Relaxed structures from a DFT study of interstitial H at the threading mixed (a+c) dislocation in AlN (P63mc)

They can include metastable forms and reference structures, such as a clean host or a free molecule. Learned potentials proposed many of the starting structures, and made any amorphous part.

The defect in the dipole's cell (Al336HN336, charge -1), relaxed in r2SCAN:
673
Lattice="18.421 -18.8895 1.8583 18.7425 18.8895 -2.6399 0 0 9.9566" pbc="T T T"
N 22.907 11.655 -1.533
Al 27.491 7.232 -1.406
N 16.741 11.728 -1.44
N 19.851 11.695 -1.403
Al 25.943 9.852 -1.263
N 21.587 14.375 -1.255
N 18.524 14.416 -1.196
N 15.434 14.458 -1.217
Al 26.07 4.575 -1.054
Al 24.438 7.207 -1.08
Al 13.513 9.937 -1.134
Al 15.116 7.204 -0.991
Al 22.882 9.871 -0.991
Al 24.471 12.52 -1.007
Al 23.035 4.521 -0.852
Al 18.263 7.214 -0.878
Al 21.37 7.202 -0.908
Al 16.668 9.915 -0.92
Al 19.795 9.894 -0.876
Al 15.177 12.631 -0.865
N 20.41 17.099 -0.941
N 17.33 17.153 -0.908
Al 27.892 2.017 -0.792
Al 16.833 4.518 -0.798
Al 19.956 4.52 -0.774
Al 18.319 12.599 -0.758
Al 21.419 12.569 -0.801
Al 31.401 1.242 -0.663
Al 24.838 1.85 -0.701
Al 34.512 1.006 -0.606
Al 18.673 1.822 -0.588
Al 21.759 1.821 -0.621
Al 26.657 -0.814 -0.451
Al 17.012 15.327 -0.515
Al 20.101 15.284 -0.538
N 31.878 4.681 -0.289
Al 18.917 18.009 -0.236
Al 9.443 0.455 -0.068
Al 33.414 3.706 -0.079
N 30.493 -4.313 0.037
Al 28.686 -3.498 0.011
N 7.097 4.413 -0.011
Al 6.558 0.779 0.065
Al 3.504 0.868 0.081
Al 13.179 -3.683 0.238
N 28.985 4.637 0.331
N 8.834 7.092 0.298
Al 5.433 3.538 0.396
N 10.402 9.896 0.442
Al 30.39 -6.185 0.52
N 10.379 4.268 0.484
N 27.443 7.248 0.473
N 8.728 -4.67 0.643
Al 8.623 3.436 0.606
N 25.903 9.88 0.621
Al 11.771 -6.377 0.715
Al 30.558 3.865 0.742
Al 7.196 6.207 0.7
N 11.968 7.113 0.655
N 7.181 -7.279 0.8
N 26.055 4.557 0.827
N 24.417 7.211 0.806
N 13.528 9.934 0.782
Al 29.021 6.394 0.892
N 15.131 7.192 0.921
N 22.857 9.889 0.901
N 24.42 12.56 0.881
Al 10.26 -9.026 0.983
Al 10.281 -3.877 1.011
N 32.677 -1.562 0.985
N 13.677 4.413 0.965
N 23.04 4.511 1.04
Al 10.365 6.128 1.043
N 18.272 7.211 1.026
N 21.367 7.203 0.987
Al 27.476 9.002 1.046
N 16.673 9.926 0.988
N 19.786 9.906 1.023
N 15.16 12.656 1.038
Al 32.306 -3.424 1.094
N 27.931 1.947 1.092
N 16.852 4.498 1.109
N 19.97 4.509 1.126
N 18.295 12.621 1.145
N 21.383 12.597 1.095
Al 8.752 -6.419 1.212
N 5.838 -4.579 1.181
N 31.413 1.382 1.234
N 24.855 1.829 1.196
Al 11.937 8.976 1.199
N 29.564 -0.562 1.306
N 34.508 1.038 1.3
N 12.498 1.614 1.329
N 15.6 1.766 1.311
N 18.692 1.805 1.314
N 21.777 1.806 1.278
Al 25.986 6.343 1.306
N 26.64 -0.831 1.436
Al 27.627 3.738 1.382
Al 13.557 6.263 1.422
Al 24.413 8.983 1.377
Al 13.505 11.786 1.386
N 20.037 15.322 1.36
N 16.93 15.359 1.377
N 7.801 -1.971 1.508
N 20.504 -0.903 1.51
N 23.58 -0.894 1.475
Al 12.156 3.445 1.54
Al 22.929 6.307 1.542
Al 15.079 9.028 1.475
N 4.739 -1.837 1.623
N 11.317 -1.333 1.635
N 14.345 -0.993 1.633
N 17.426 -0.915 1.559
Al 24.612 3.634 1.624
Al 16.714 6.319 1.602
Al 19.839 6.315 1.636
Al 18.224 9.017 1.599
Al 21.336 8.991 1.564
Al 16.694 11.732 1.642
Al 22.917 11.651 1.556
N 22.326 -14.389 1.718
N 19.212 -14.337 1.739
Al 7.395 -3.752 1.741
N 19.226 -3.611 1.738
N 22.312 -3.614 1.697
N 25.421 -3.59 1.713
Al 34.281 -0.799 1.673
Al 15.318 3.587 1.716
Al 21.545 3.614 1.741
Al 19.834 11.689 1.676
N 18.863 18.051 1.661
Al 31.32 -0.541 1.777
N 9.415 0.486 1.795
Al 26.457 0.994 1.834
Al 18.446 3.618 1.771
N 33.39 3.781 1.791
Al 21.556 14.356 1.828
Al 15.239 14.469 1.757
N 16.156 -14.269 1.899
N 20.932 -11.688 1.873
N 24.078 -11.74 1.927
N 22.543 -9.023 1.921
N 20.929 -6.318 1.858
N 24.051 -6.326 1.879
N 16.166 -3.632 1.859
N 28.586 -3.482 1.897
Al 23.359 0.92 1.907
Al 29.559 1.331 1.879
Al 18.457 14.394 1.873
Al 18.851 -17.974 1.973
N 17.836 -11.646 1.978
N 19.427 -8.993 1.954
N 25.687 -9.037 2.035
N 17.838 -6.308 1.955
N 27.203 -6.286 2.032
Al 4.412 -3.646 2.002
N 6.565 0.817 1.955
Al 14.123 0.838 2.009
N 3.52 0.896 1.979
Al 17.189 0.902 1.983
Al 20.271 0.91 1.957
Al 33.032 1.998 2.046
N 16.343 -8.98 2.133
N 13.152 -3.758 2.104
Al 22.082 -1.798 2.15
Al 25.168 -1.764 2.13
Al 28.258 -1.64 2.103
Al 20.369 17.074 2.132
Al 20.735 -15.297 2.227
N 14.778 -6.342 2.186
Al 19.004 -1.8 2.193
Al 11.174 0.525 2.179
Al 17.283 17.12 2.163
Al 17.669 -15.254 2.313
N 14.772 -11.607 2.255
Al 15.939 -1.822 2.278
Al 9.486 -1.48 2.338
Al 6.35 -1.018 2.292
N 5.454 3.57 2.303
Al 22.474 -12.618 2.426
N 30.414 -6.222 2.399
Al 17.731 -4.506 2.445
Al 20.794 -4.507 2.354
Al 23.898 -4.499 2.35
Al 27.035 -4.435 2.431
Al 12.896 -1.969 2.397
Al 3.254 -0.925 2.358
Al 19.375 -12.581 2.457
Al 20.982 -9.904 2.507
Al 24.103 -9.932 2.544
N 13.27 -8.976 2.454
Al 19.401 -7.201 2.516
Al 22.499 -7.214 2.473
N 8.636 3.437 2.497
N 30.424 3.727 2.511
Al 17.901 -9.881 2.62
Al 25.64 -7.201 2.567
N 11.72 -6.346 2.594
N 7.22 6.219 2.609
Al 16.32 -12.538 2.651
N 11.729 -11.6 2.674
Al 27.245 -9.951 2.739
Al 16.344 -7.204 2.692
Al 14.716 -4.553 2.653
Al 8.194 1.596 2.656
Al 5.114 1.742 2.668
Al 2.032 1.799 2.679
Al 28.802 -7.132 2.846
N 10.152 -3.663 2.781
Al 31.967 4.61 2.824
N 28.961 6.364 2.772
Al 14.843 -9.858 2.885
N 10.21 -8.999 2.863
Al 30.336 -4.366 2.942
N 27.429 8.979 2.93
Al 13.3 -12.486 3.049
Al 13.299 -7.213 3.015
N 32.138 -3.474 2.995
N 10.42 6.123 2.966
N 8.695 -6.364 3.091
Al 11.709 -4.559 3.111
Al 7.099 4.375 3.052
N 11.973 8.96 3.115
N 27.526 3.675 3.246
N 25.931 6.314 3.192
Al 11.792 -9.859 3.272
N 13.586 6.246 3.332
N 24.376 8.968 3.266
N 13.525 11.831 3.301
N 12.142 3.451 3.434
N 22.889 6.286 3.436
Al 8.804 7.085 3.36
N 15.096 9.033 3.382
N 22.903 11.657 3.446
Al 10.268 -7.253 3.458
N 24.546 3.601 3.515
Al 29.097 4.615 3.45
N 16.711 6.307 3.507
N 19.815 6.3 3.536
N 18.222 9.021 3.502
N 21.318 8.986 3.46
Al 10.367 9.905 3.512
N 16.706 11.766 3.55
N 7.293 -3.666 3.607
N 34.215 -0.782 3.559
N 31.287 -0.561 3.65
N 15.298 3.565 3.623
N 21.496 3.586 3.64
Al 10.421 4.302 3.569
Al 27.491 7.232 3.572
N 19.84 11.701 3.576
N 26.399 0.969 3.734
N 18.412 3.593 3.674
Al 11.95 7.135 3.716
Al 25.943 9.853 3.715
N 21.579 14.377 3.721
N 15.324 14.576 3.701
Al 8.845 -4.628 3.762
N 23.303 0.888 3.808
N 29.515 1.295 3.765
Al 13.493 9.975 3.83
N 18.502 14.426 3.773
N 18.862 -17.948 3.875
Al 7.226 -7.262 3.899
N 4.339 -3.599 3.893
N 14.095 0.802 3.904
N 17.151 0.868 3.883
N 20.223 0.878 3.858
N 33.014 2.038 3.924
Al 26.068 4.578 3.923
Al 24.437 7.208 3.898
N 25.107 -1.792 4.032
Al 32.605 -1.716 4.047
N 28.179 -1.647 3.984
Al 13.654 4.46 4.026
Al 15.11 7.218 3.983
Al 22.879 9.873 3.987
Al 24.469 12.52 3.971
N 20.405 17.103 4.033
N 20.75 -15.272 4.129
N 18.955 -1.834 4.092
N 22.028 -1.829 4.051
N 11.154 0.554 4.054
Al 23.031 4.524 4.125
Al 18.258 7.222 4.099
Al 21.367 7.205 4.07
Al 16.652 9.938 4.055
Al 19.79 9.899 4.101
Al 15.129 12.719 4.091
N 17.325 17.174 4.066
N 17.672 -15.226 4.207
N 15.894 -1.862 4.174
N 9.429 -1.378 4.239
N 6.292 -0.964 4.194
Al 27.882 2.02 4.177
Al 16.83 4.523 4.179
Al 19.953 4.524 4.203
Al 18.309 12.61 4.22
Al 21.415 12.571 4.176
N 22.484 -12.598 4.329
Al 5.844 -4.6 4.28
N 17.679 -4.536 4.337
N 20.744 -4.533 4.253
N 23.83 -4.527 4.253
N 26.894 -4.475 4.309
N 12.875 -2.024 4.276
N 3.196 -0.878 4.258
Al 31.385 1.224 4.305
Al 24.825 1.86 4.274
N 19.372 -12.563 4.353
N 20.971 -9.899 4.406
N 19.368 -7.213 4.411
N 22.477 -7.227 4.376
Al 29.547 -0.523 4.42
Al 34.476 0.971 4.358
Al 12.499 1.683 4.399
Al 15.583 1.798 4.385
Al 18.669 1.825 4.39
Al 21.752 1.825 4.357
Al 16.996 15.349 4.434
Al 20.095 15.288 4.434
N 16.303 -12.515 4.537
N 17.876 -9.875 4.512
N 24.106 -9.932 4.451
N 25.627 -7.224 4.477
N 14.651 -4.59 4.537
Al 26.6 -0.781 4.517
N 8.143 1.659 4.547
Al 17.373 -17.038 4.6
N 16.297 -7.219 4.58
Al 7.745 -2.044 4.607
Al 17.409 -0.89 4.638
Al 20.48 -0.885 4.589
Al 23.549 -0.872 4.555
N 1.986 1.842 4.578
N 5.072 1.789 4.567
N 27.262 -9.975 4.655
N 29.884 -4.471 4.662
Al 4.702 -1.868 4.701
Al 11.287 -1.211 4.73
Al 14.331 -0.949 4.71
N 31.88 4.673 4.689
Al 18.92 18.015 4.744
Al 19.246 -14.374 4.822
Al 22.345 -14.419 4.793
N 14.803 -9.863 4.771
N 28.789 -7.194 4.759
Al 19.208 -3.594 4.819
Al 22.275 -3.597 4.775
Al 25.346 -3.565 4.799
Al 28.402 -3.452 4.776
N 13.258 -12.497 4.926
N 13.241 -7.24 4.899
Al 20.92 -6.306 4.935
Al 24.03 -6.308 4.949
Al 16.164 -3.607 4.945
Al 9.441 0.456 4.911
Al 33.413 3.691 4.897
Al 16.213 -14.314 4.99
Al 20.946 -11.701 4.952
Al 24.074 -11.75 4.996
Al 19.439 -8.992 5.036
Al 22.54 -9.02 4.996
Al 17.843 -6.296 5.039
N 11.623 -4.638 4.978
Al 6.554 0.779 5.043
N 7.096 4.413 4.968
Al 17.871 -11.662 5.065
Al 25.671 -9.03 5.102
Al 27.175 -6.238 5.088
Al 3.496 0.867 5.058
N 11.744 -9.88 5.153
Al 16.371 -8.98 5.222
Al 13.178 -3.682 5.216
Al 14.828 -11.631 5.349
N 10.21 -7.283 5.337
Al 14.799 -6.323 5.28
N 28.998 4.631 5.311
N 8.836 7.095 5.279
Al 5.432 3.537 5.374
N 10.407 9.908 5.43
Al 13.314 -8.99 5.549
Al 30.297 -6.051 5.516
N 10.379 4.269 5.463
N 27.446 7.245 5.451
N 8.727 -4.67 5.622
Al 8.622 3.437 5.585
N 11.969 7.115 5.634
N 25.905 9.878 5.599
Al 11.771 -6.378 5.693
Al 30.568 3.838 5.72
Al 7.197 6.209 5.678
N 13.545 9.927 5.747
Al 11.791 -11.63 5.773
N 7.179 -7.279 5.779
N 26.053 4.562 5.804
N 24.418 7.211 5.784
N 13.677 4.413 5.943
Al 29.027 6.389 5.869
N 15.133 7.189 5.896
N 22.859 9.887 5.879
N 24.425 12.558 5.858
Al 10.26 -9.026 5.961
Al 10.28 -3.878 5.988
N 32.674 -1.53 5.968
N 23.038 4.513 6.018
Al 10.367 6.129 6.021
N 18.272 7.209 6.002
N 21.367 7.202 5.965
Al 27.479 9 6.024
N 16.676 9.924 5.963
N 19.79 9.903 6
N 15.198 12.705 6.01
N 27.923 1.959 6.064
N 16.852 4.497 6.087
N 19.969 4.509 6.104
N 18.316 12.622 6.124
N 21.392 12.596 6.073
Al 8.751 -6.419 6.19
N 5.835 -4.578 6.159
N 31.399 1.417 6.197
N 24.842 1.841 6.173
Al 11.945 8.98 6.172
N 29.535 -0.515 6.296
N 34.501 1.062 6.263
N 12.498 1.614 6.307
N 15.599 1.766 6.289
N 18.69 1.805 6.292
N 21.771 1.808 6.257
Al 25.987 6.345 6.284
N 20.085 15.327 6.333
N 17.068 15.377 6.34
N 26.586 -0.781 6.41
Al 27.627 3.746 6.355
Al 13.558 6.263 6.399
Al 24.415 8.982 6.355
Al 13.56 11.753 6.35
N 17.325 -17 6.495
Al 32.345 -3.303 6.459
N 7.8 -1.971 6.485
N 17.423 -0.915 6.538
N 20.498 -0.902 6.489
N 23.562 -0.89 6.454
Al 12.156 3.445 6.519
Al 22.929 6.308 6.521
Al 15.088 9.018 6.451
Al 21.339 8.989 6.542
Al 22.924 11.648 6.534
N 28.244 -3.32 6.631
N 4.737 -1.836 6.6
N 11.316 -1.332 6.612
N 14.344 -0.993 6.612
Al 34.291 -0.765 6.644
Al 24.609 3.642 6.604
Al 16.716 6.316 6.58
Al 19.84 6.314 6.614
Al 18.229 9.014 6.575
Al 16.715 11.723 6.606
N 18.901 18.062 6.641
N 22.323 -14.39 6.697
N 19.207 -14.342 6.717
Al 7.394 -3.752 6.719
N 19.22 -3.612 6.718
N 22.294 -3.614 6.679
N 25.371 -3.582 6.711
Al 31.297 -0.532 6.749
Al 15.317 3.587 6.695
Al 18.446 3.617 6.749
Al 21.543 3.615 6.72
Al 19.847 11.682 6.655
N 20.926 -6.319 6.837
N 16.164 -3.632 6.838
N 9.414 0.486 6.773
Al 26.443 1.027 6.818
N 33.387 3.787 6.771
Al 21.584 14.353 6.807
N 16.152 -14.276 6.876
N 20.93 -11.69 6.852
N 24.078 -11.739 6.906
N 19.426 -8.995 6.933
N 22.543 -9.024 6.9
N 17.836 -6.309 6.933
N 24.047 -6.323 6.858
H 29.236 -3.547 6.872
N 6.564 0.818 6.933
Al 20.268 0.91 6.937
Al 23.354 0.925 6.886
Al 29.559 1.368 6.867
Al 18.538 14.392 6.856
Al 15.509 14.463 6.852
Al 18.836 -17.982 6.951
N 17.835 -11.648 6.956
N 25.691 -9.033 7.015
N 27.206 -6.253 7.012
Al 4.409 -3.645 6.978
Al 14.122 0.838 6.987
N 3.518 0.897 6.957
Al 17.188 0.901 6.962
Al 33.028 2.005 7.028
N 16.343 -8.982 7.111
N 13.152 -3.758 7.082
Al 22.073 -1.797 7.131
Al 25.149 -1.752 7.113
Al 28.192 -1.54 7.067
Al 17.336 17.132 7.143
Al 20.395 17.075 7.113
Al 20.731 -15.299 7.205
N 14.772 -11.61 7.234
N 14.778 -6.343 7.164
Al 19 -1.8 7.173
Al 11.174 0.525 7.157
Al 17.662 -15.264 7.288
Al 20.786 -4.509 7.335
Al 23.876 -4.5 7.335
Al 15.937 -1.823 7.257
Al 9.486 -1.48 7.316
Al 6.35 -1.018 7.27
Al 3.253 -0.924 7.335
N 5.454 3.572 7.281
Al 19.373 -12.585 7.435
Al 22.474 -12.618 7.404
N 13.271 -8.977 7.432
Al 17.728 -4.507 7.424
Al 26.986 -4.417 7.429
Al 12.895 -1.969 7.376
Al 20.981 -9.905 7.485
Al 24.105 -9.929 7.521
Al 19.399 -7.203 7.494
Al 22.499 -7.215 7.45
Al 25.646 -7.195 7.533
N 30.453 -6.179 7.489
N 8.636 3.438 7.475
N 30.42 3.724 7.495
Al 16.318 -12.543 7.629
Al 17.9 -9.883 7.598
N 11.721 -6.346 7.572
Al 14.715 -4.553 7.632
Al 8.194 1.597 7.634
Al 5.114 1.743 7.646
N 7.222 6.224 7.587
N 11.732 -11.602 7.652
Al 27.249 -9.944 7.718
Al 16.343 -7.206 7.67
Al 2.032 1.802 7.657
N 28.96 6.363 7.75
N 10.211 -9 7.841
Al 28.827 -7.112 7.819
N 10.154 -3.664 7.758
Al 31.962 4.613 7.801
Al 14.843 -9.86 7.863
N 10.421 6.125 7.944
N 27.429 8.979 7.907
Al 13.3 -12.493 8.026
Al 13.3 -7.214 7.993
Al 7.099 4.377 8.03
N 8.698 -6.365 8.069
Al 11.71 -4.559 8.088
N 11.983 8.959 8.09
Al 30.918 -4.345 8.154
N 27.527 3.669 8.223
N 25.933 6.312 8.171
N 24.378 8.966 8.244
Al 11.793 -9.861 8.25
N 13.588 6.243 8.31
Al 8.807 7.09 8.338
N 13.598 11.762 8.261
Al 10.27 -7.254 8.436
N 32.576 -3.298 8.351
N 12.142 3.45 8.412
Al 29.092 4.617 8.427
N 22.892 6.283 8.415
N 15.111 9.01 8.363
N 21.322 8.982 8.438
N 34.311 -0.706 8.534
N 24.55 3.596 8.496
Al 10.421 4.302 8.546
N 16.716 6.299 8.486
N 19.819 6.295 8.514
N 18.234 9.007 8.478
Al 10.381 9.909 8.488
N 7.299 -3.667 8.583
N 31.343 -0.528 8.615
N 15.299 3.563 8.602
N 21.5 3.583 8.618
Al 8.849 -4.63 8.739
N 26.42 0.954 8.723
N 18.415 3.59 8.653
Al 11.951 7.132 8.694
N 20.229 0.876 8.837
N 23.314 0.884 8.788
N 29.53 1.3 8.756
N 18.859 -17.942 8.853
Al 7.23 -7.264 8.876
N 4.356 -3.599 8.869
N 14.097 0.801 8.882
N 17.154 0.867 8.861
N 33.031 2.054 8.913
N 22.047 -1.831 9.032
N 25.147 -1.796 9.015
N 28.261 -1.702 8.972
N 11.156 0.553 9.032
Al 13.654 4.458 9.005
N 20.75 -15.269 9.107
N 18.963 -1.834 9.071
Al 32.743 -1.579 9.06
N 17.671 -15.221 9.183
N 20.765 -4.531 9.234
N 23.892 -4.523 9.24
N 15.897 -1.863 9.152
N 9.432 -1.378 9.217
N 6.299 -0.963 9.172
N 3.212 -0.876 9.235
N 19.373 -12.561 9.331
N 22.485 -12.596 9.307
Al 5.855 -4.602 9.257
N 17.687 -4.535 9.317
N 27.109 -4.449 9.348
N 12.877 -2.024 9.254
N 20.974 -9.897 9.384
N 24.111 -9.927 9.429
N 19.373 -7.211 9.39
N 22.487 -7.222 9.354
N 25.648 -7.211 9.448
Al 29.597 -0.53 9.384
Al 12.501 1.683 9.378
Al 15.585 1.797 9.364
N 16.303 -12.513 9.515
N 17.878 -9.874 9.49
N 14.653 -4.589 9.515
Al 23.574 -0.877 9.535
N 8.145 1.66 9.525
N 5.077 1.79 9.545
Al 17.372 -17.03 9.576
N 27.271 -9.961 9.634
N 16.299 -7.218 9.558
Al 7.75 -2.046 9.585
Al 17.413 -0.891 9.616
Al 20.492 -0.887 9.567
N 1.997 1.847 9.556
N 14.803 -9.862 9.749
N 28.831 -7.152 9.732
Al 4.713 -1.869 9.679
Al 11.289 -1.212 9.708
Al 14.334 -0.95 9.688
Al 19.246 -14.372 9.799
Al 22.345 -14.417 9.771
Al 19.219 -3.595 9.797
Al 22.307 -3.598 9.754
Al 25.439 -3.564 9.777
N 13.256 -12.496 9.904
Al 20.947 -11.7 9.93
N 13.241 -7.239 9.877
Al 20.926 -6.305 9.914
Al 24.043 -6.308 9.931
Al 16.168 -3.607 9.923
Al 16.212 -14.312 9.969
Al 17.871 -11.661 10.043
Al 24.075 -11.747 9.974
Al 19.44 -8.991 10.014
Al 22.542 -9.017 9.974
Al 17.846 -6.296 10.017
N 11.623 -4.638 9.956
N 11.744 -9.88 10.132
Al 25.675 -9.026 10.082
Al 27.194 -6.258 10.086
Al 16.372 -8.979 10.2
Al 14.827 -11.63 10.327
N 10.21 -7.283 10.315
Al 14.8 -6.323 10.259
Al 13.314 -8.989 10.527
Al 11.789 -11.629 10.751
N 17.347 -16.98 11.475
